Task: estimate the HSE06+D3 result for C<sub>10</sub>H<sub>22</sub>Cl<sub>4</sub>Se<sub>2</sub>Sn (space group #15).
Answer: theoretical E<sub>gap</sub> 4.00 eV